First-principles data

Compound  Space group  Functional  Remark  Formation energy [eV/atom]
BaCaAu4Si4  Cmmm  LDA  doubtful: it includes the strain energy of another functional's geometry  -0.52